First-principles data

compound & case & method & remark & result \\
\hline
Si(110) slab with H atoms on the remaining surface sites & band of the Si-H stretch of SiH bonded to three Si (2 modes per cell) at the reacting site before the step SiH2Cl2(g) → SiH2Cl* + Cl* (at two bonded surface atoms (bare Si and bare Si)), 1.3 nm² surface cell & PBEsol & not checked against measurements; rough, from few k-points & infrared intensity (per cell, summed over both in-plane directions) 150 km/mol \\
OH-terminated α-cristobalite SiO$_2$(101) with 4.9 single Si-OH groups per nm² & band of the Hf-O stretch of OH bonded to Hf (mixed with the bend of OH bonded to Hf; the 2nd highest in wavenumber of 3 such; one mode per cell) at the reacting site before the step Hf-O-H* + ZrCl4 → Hf-O-ZrCl3* + HCl (earlier: HfCl4 binds at O-H and loses Cl as HCl, then H2O replaces the grafted group's Cl with OH, releasing HCl (three times)), 1.6 nm² surface cell & PBEsol & not checked against measurements; less sure, as it couples to atoms that were held; rough, from few k-points & infrared intensity (per cell, summed over both in-plane directions) 83 km/mol \\
β-phase Si$_3$N$_4$ (0001) surface with areal densities of 6.0 NH$_2$/nm² and 6.0 NH/nm² & band of the rock of CH3 bonded to C (mixed with the C-C stretch of CH2 bonded to C and Si; skeletal bend at Si bonded to C, two Cl and N; the higher in wavenumber of 2 such; one mode per cell) at the reacting site after the step N-H* + Si(nPr)Cl3 → N-Si(nPr)Cl2* + HCl, 1.5 nm² surface cell & PBEsol & not checked against measurements; the product may have lower forms; rough, from few k-points & infrared intensity (per cell, summed over both in-plane directions) 32 km/mol \\
hydroxylated α-Al2O3(0001), with 15.3 bridging OH per nm² & band of the O-H stretch of hydrogen-bonded OH bonded to two Al (2 modes per cell) at the reacting site before the step O-H* + MoOCl4 → O-MoOCl3* + HCl, 1.4 nm² cell & rev-vdW-DF2 & not checked against measurements & infrared intensity (per cell, field normal to the surface) 0.4 km/mol \\
clean Mo(110) & band of the in-plane vibration of H bonded to three Mo (mixed with the up-and-down vibration of H bonded to three Mo; 4 modes per cell) at the reacting site after the step H2 → H* + H* (H2 dissociates at a bond to H), 1.1 nm² surface cell & rev-vdW-DF2 & not checked against measurements; the product may have lower forms & infrared intensity (per cell, field normal to the surface) 1.5 km/mol \\
clean Ru(0001) & band of the symmetric Ru-N stretch of NH bonded to N and two Ru (mixed with the skeletal bend at NH bonded to N and two Ru; skeletal bend at Ru bonded to N and 9 Ru; one mode per cell) at the reacting site after the step N2H4 → NHNH2* + H* (N2H4 dissociates at a bond to H), 1.0 nm² surface cell & r2SCAN+rVV10 & not checked against measurements; the product may have lower forms & infrared intensity (per cell, field normal to the surface) 0.6 km/mol \\
H-covered Ge(001)-2×1 & band of the Ge-H stretch of GeH bonded to two Ge (one mode per cell) at the reacting site after the step H* + H* → H2(g) (with both atoms from the first of two neighbouring top atoms that aren't dimerised (GeH-H and GeH-H); each site atom also has an outer H), 2.6 nm² cell & PBEsol & not checked against measurements; the product may have lower forms; rough, from few k-points & infrared intensity (per cell, summed over both in-plane directions) 14 km/mol \\